Computed values

HSE06 predicts that BaAu₂SnSe₄ (Pban) has a calculated smallest direct band-gap energy Eg,dir of 2.02 eV and a bandgap calculated with spin–orbit coupling (SOC) of 1.89 eV.
HSE06 gives Zn₆PtO₈ (C2/m) a calculated smallest direct band-gap energy Eg,dir of 2.91 eV, a bandgap calculated with spin–orbit coupling (SOC) of 2.70 eV, a crystallographic density Dx of 6.60 g/cm3 and a decomposition energy (negative if stable) of 49 meV atom⁻¹.
HSE06 gives ordered In₀.₅Al₀.₅I₂ (I4̄) a calculated smallest direct band-gap energy Eg,dir of 3.97 eV, a bandgap calculated with spin–orbit coupling (SOC) of 3.66 eV, a crystallographic density Dx of 3.49 g/cm3 and a decomposition energy (negative if stable) of 27 meV atom⁻¹.
HSE06 predicts that HgZnBeTe3 (C2221) has a calculated smallest direct band-gap energy Eg,dir of 1.97 eV and a bandgap calculated with spin–orbit coupling (SOC) of 1.66 eV.
HSE06 predicts that zinc orthoperiodate (R3̄) has a calculated smallest direct band-gap energy Eg,dir of 3.32 eV and a bandgap calculated with spin–orbit coupling (SOC) of 3.28 eV.
HSE06 gives SrLa₂TeO₇ (Cmcm) a calculated smallest direct band-gap energy Eg,dir of 3.17 eV, a crystallographic density Dx of 5.97 g/cm3 and a decomposition energy (negative if stable) of 58 meV atom⁻¹.
Experimentally, InN (P63mc) has a band gap of 0.69 eV (wurtzite, 298 K) and a density of 6.813 g/cm³ (wurtzite, 300 K, X-ray density). HSE06 gives hexagonal indium nitride a calculated smallest direct band-gap energy Eg,dir of 0.71 eV and a crystallographic density Dx of 6.93 g/cm3.
r²SCANh predicts that TlCaSn2(SO4)6 (R3) has a calculated smallest direct band-gap energy Eg,dir of 2.76 eV, a bandgap calculated with spin–orbit coupling (SOC) of 2.72 eV, a crystallographic density Dx of 3.58 g/cm3 and a decomposition energy (negative if stable) of 13 meV atom⁻¹.
HSE06 predicts that ordered Ga₀.₃₇₅Al₀.₆₂₅N (I4̄3m) has a calculated smallest direct band-gap energy Eg,dir of 4.49 eV.
HSE06 gives YSc7C6 (R3) a calculated smallest direct band-gap energy Eg,dir of 0.99 eV and a bandgap calculated with spin–orbit coupling (SOC) of 0.99 eV.
HSE06 gives Li₂SbAsO₄F₄ (P1̄) a calculated smallest direct band-gap energy Eg,dir of 4.37 eV.
r²SCANh predicts that AgRhO3 (P-1) has a calculated smallest direct band-gap energy Eg,dir of 0.55 eV, a crystallographic density Dx of 6.81 g/cm3 and a decomposition energy (negative if stable) of 117 meV atom⁻¹.
HSE06 predicts that Cs₄In₃AlTe₈ (Cc) has a calculated smallest direct band-gap energy Eg,dir of 2.30 eV and a bandgap calculated with spin–orbit coupling (SOC) of 2.10 eV.
HSE06 gives BaCaSmAgO₅ (Pmc2₁) (remark: 4f levels left out) a calculated smallest direct band-gap energy Eg,dir of 2.48 eV and a bandgap calculated with spin–orbit coupling (SOC) of 2.29 eV.
HSE06 gives GaCrO₃ (C2/m) a calculated smallest direct band-gap energy Eg,dir of 4.55 eV.
HSE06 predicts that B₄AsP₃ (Pmn2₁) has a calculated smallest direct band-gap energy Eg,dir of 1.84 eV and a bandgap calculated with spin–orbit coupling (SOC) of 1.66 eV.